DFT results

compound & symmetry & case & theory & density of states within about 0.4 eV of the Fermi level [states/eV per atom] \\
\hline
BaYP2O8 & P-3m1 & N substituting for O (1-fold site), 1 in 24 & LDA & 0.588 \\